First-principles data

Cu3In (P63/mmc), (0001) surface by RPBE (remark: relaxed again to a volume 8% larger than its try's) → adsorption energy of S by RPBE -0.91 eV